Calculated properties

Compound, Case, Functional, Remark, Result
α-cristobalite SiO2(101) surface with 4.9 single silanol groups per nm², "band of the antisymmetric deformation of CH3 bonded to C (2 modes per cell) at the reacting site after the step O-H* + Ru(EtCp)(dmpd) → O-Ru(EtCp)* + Hdmpd (dmpd = 2,4-dimethylpentadienyl), lateral cell size 1.6 nm²", r2SCAN+rVV10, such values missed their lab check in r2SCAN+rVV10; the product may have lower forms, intensity-weighted average harmonic wavenumber 1494 1/cm; ν̃_harm with H replaced by ²H 1074 1/cm
a-InGaZnO4 (cooling rate 270 K/ps), "Ga atom (bonded to 4 O at 1.81 to 1.91 Å) (the lower in coupling of 2 such), undefected host, quenched structure no. 6", r2SCAN with semicore states, such values missed their lab check; a learned potential made the glass, nuclear quadrupole coupling constant C_Q of ⁷¹Ga 13.5 MHz